Calculated properties

## AgBr3 (R-3m), (11-20) surface, 12.5 Å film
r²SCAN results
ionization energy: 6.33 eV

## MgCdTe2 (C2/m), (010) surface, 8.4 Å film
LDA results
ionization energy: 4.77 eV

## CaMg2AsSb (P3m1, #156), (11-20) face, slab thickness = 6.7 Å
HSE06 results
ionization energy: 4.83 eV

## cubic NaO3Cl, (1 1 0) face, slab thickness = 9.3 Å
TASK results
ionization energy: 6.70 eV

## CaV2O6 (C2/c, #15), (0 0 1) face, slab thickness = 5.6 Å
r²SCAN+D3(BJ) results
ionization energy: 8.62 eV

## ordered InP0.6Sb0.4 (C2, #5), (1 0 0) face, slab thickness = 9.7 Å
HISS+SOC results
ionization energy: 4.81 eV

## BaCu2HfSe4 (I222, #23), (1 0 0) face, slab thickness = 12.6 Å
LDA results
ionization energy: 5.42 eV

## CsCdInP2 (C2/m, #12), (1 0 0) face, slab thickness = 20.5 Å
rev-vdW-DF2 results
ionization energy: 3.71 eV

## CeCo2Ge2 (I4/mmm, #139), (1 0 0) face, slab thickness = 4.0 Å
rMS-RPBEl results
ionization energy: 4.07 eV

## LiTlHgTe2 (C2/m, #12), (1 1 0) face, slab thickness = 8.6 Å
HISS results
ionization energy: 5.39 eV

## CsNa2F3 (Immm, #71), (0 1 0) face, slab thickness = 9.1 Å
HSE12s results
ionization energy: 7.94 eV

## Zn3SSe2 (Cc), (010) surface, 5.9 Å film
HSE06 results
ionization energy: 6.33 eV

## Ti2SnO6 (P-31m), (11-20) surface, 10.0 Å film
optPBE-vdW results
ionization energy: 7.64 eV

## Sc2PBi (R-3m, #166), (11-20) face, slab thickness = 3.8 Å
HSE06 results
remark: doubtful: this k-mesh is coarse for a metal
ionization energy: 4.92 eV

## Rb2TeBr4I2 (I4/m, #87), (1 0 1) face, slab thickness = 6.4 Å
GGA-PBEsol results
ionization energy: 6.08 eV

## In2Ga2AlAs5 (I-4m2, #119), (1 0 0) face, slab thickness = 6.2 Å
LDA results
ionization energy: 5.10 eV